Simulation summary

Task: estimate the G₀W₀@r2SCAN, with the vacuum from r2SCAN result for a (001)-oriented surface of monoclinic AlNbO₄.
Answer: G0W0 electron affinity of the most stable surface 2.90 eV and E_vac − E_VBM (G0W0, lowest-energy surface) 8.83 eV

Task: estimate the r²SCAN result for Sc₃NiGe₃ (C2/m).
Answer: calculated energy band gap 0.0 eV